We ran r2SCAN shifted to the HSE06 gap on Zn3In2O6 (space group P1) and found that its calculated energy difference ΔE (absorption onset minus band gap) is 0.05 eV, its threshold energy for direct absorption of 10 per micrometer is 3.62 eV, its α at 589 nm (direct transitions only) is 0.00 per μm and its ideal PCE at 0.5 μm absorber thickness (direct transitions only) is 12.3 %.
When VOF2 (space group P1) is calculated with r2SCAN+U shifted to the HSE06 gap, the calculated energy difference ΔE (absorption onset minus band gap) is 0.20 eV, the threshold energy for direct absorption of 10 per micrometer is 2.84 eV, the α at 589 nm (direct transitions only) is 0.00 per μm and the ideal PCE at 0.5 μm absorber thickness (direct transitions only) is 9.4 %.
When TlCoTiS3 (space group P21/m) is calculated with r2SCAN shifted to the HSE06 gap, the calculated energy difference ΔE (absorption onset minus band gap) is 0.13 eV, the threshold energy for direct absorption of 10 per micrometer is 1.72 eV, the α at 589 nm (direct transitions only) is 26 per μm and the ideal PCE at 0.5 μm absorber thickness (direct transitions only) is 28.3 %.
When DyCu3S3 (space group R-3) is calculated with r2SCAN shifted to the HSE06 gap (remark: 4f levels left out), the calculated energy difference ΔE (absorption onset minus band gap) is 0.50 eV, the threshold energy for direct absorption of 10 per micrometer is 2.94 eV, the α at 589 nm (direct transitions only) is 0.00 per μm and the ideal PCE at 0.5 μm absorber thickness (direct transitions only) is 8.2 %.
When Pb4Zr2Sb2O13 (space group Imm2) is calculated with r2SCAN shifted to the HSE06 gap, the calculated energy difference ΔE (absorption onset minus band gap) is 1.06 eV, the threshold energy for direct absorption of 10 per micrometer is 4.07 eV, the α at 589 nm (direct transitions only) is 0.00 per μm and the ideal PCE at 0.5 μm absorber thickness (direct transitions only) is 0.7 %.
When MgMn3TiO8 (space group P1) is calculated with r2SCAN+U shifted to the HSE06 gap, the calculated energy difference ΔE (absorption onset minus band gap) is 0.42 eV, the threshold energy for direct absorption of 10 per micrometer is 3.82 eV, the α at 589 nm (direct transitions only) is 0.00 per μm and the ideal PCE at 0.5 μm absorber thickness (direct transitions only) is 7.7 %.
We ran r2SCAN shifted to the HSE06 gap on SmZnPO (space group R-3m) (remark: 4f levels left out) and found that its calculated energy difference ΔE (absorption onset minus band gap) is 0.67 eV, its threshold energy for direct absorption of 10 per micrometer is 3.31 eV, its α at 589 nm (direct transitions only) is 0.00 per μm and its ideal PCE at 0.5 μm absorber thickness (direct transitions only) is 8.1 %.
We ran r2SCAN+rVV10 shifted to the HSE06 gap on Rb3La2NpTe6 (space group C2/m) and found that its calculated energy difference ΔE (absorption onset minus band gap) is 0.48 eV, its threshold energy for direct absorption of 10 per micrometer is 3.35 eV, its α at 589 nm (direct transitions only) is 0.00 per μm and its ideal PCE at 0.5 μm absorber thickness (direct transitions only) is 12.5 %.